DFT results

- cubic AlAs, Mo<sub>Al</sub>, charge state +1, 2 unpaired electrons: DFT (PBEsol) distance from Mo to As (the 4 nearest As) 2.45 Å, stretching force constant between Mo and As (the 4 nearest As) 8.7 eV/Å²
- zinc-blende GaAs [F-43m], Mo on Ga's site, charge -1: DFT (PBEsol) (remark: from a small supercell, whose images affect the defect strongly) distance from Mo to As (the 4 nearest As) 2.41 Å